Simulation summary

* intermetallic ScRuAl$_{3}$ in No. 221: r2SCAN meta-GGA CIELAB lightness L* 75, a* (CIELAB colour) 4, color parameter b* 1, CIELAB chroma C* 4
* Ti3CAsN in P-3m1: r2SCAN meta-GGA CIELAB lightness L* 78, a* (CIELAB colour) 3, color parameter b* 3, CIELAB chroma C* 4
* intermetallic Pd$_{5}$ZnAl$_{6}$ in No. 10: r2SCAN meta-GGA CIELAB lightness L* 75, a* (CIELAB colour) -2, color parameter b* -1, CIELAB chroma C* 2
* intermetallic La$_{2}$Cu$_{7}$Al$_{12}$ in No. 147: r2SCAN meta-GGA CIELAB lightness L* 85, a* (CIELAB colour) -1, color parameter b* 1, CIELAB chroma C* 1
* intermetallic PtGaSn in No. 216: r2SCAN meta-GGA CIELAB lightness L* 76, a* (CIELAB colour) 3, color parameter b* -4, CIELAB chroma C* 5
* HfCrSi in P-62m: r2SCAN meta-GGA CIELAB lightness L* 77, a* (CIELAB colour) 1, color parameter b* 4, CIELAB chroma C* 4
* LaRhCu4 in Cmmm: r2SCAN meta-GGA CIELAB lightness L* 84, a* (CIELAB colour) -1, color parameter b* 4, CIELAB chroma C* 4
* intermetallic IrAgIn$_{4}$ in No. 140: r2SCAN meta-GGA CIELAB lightness L* 77, a* (CIELAB colour) 3, color parameter b* 2, CIELAB chroma C* 4
* intermetallic BaSn$_{2}$Bi$_{2}$ in No. 166: r²SCAN+rVV10 CIELAB lightness L* 82, a* (CIELAB colour) -3, color parameter b* -3, CIELAB chroma C* 4
* intermetallic La$_{4}$Ru$_{2}$Zn in No. 166: r2SCAN meta-GGA CIELAB lightness L* 76, a* (CIELAB colour) 1, color parameter b* -3, CIELAB chroma C* 3
* RaMgSi (radium magnesium silicide) in No. 129: r2SCAN meta-GGA CIELAB lightness L* 76, a* (CIELAB colour) -2, color parameter b* 2, CIELAB chroma C* 2
* CrFe3 in Immm: r2SCAN meta-GGA CIELAB lightness L* 79, a* (CIELAB colour) 2, color parameter b* -1, CIELAB chroma C* 2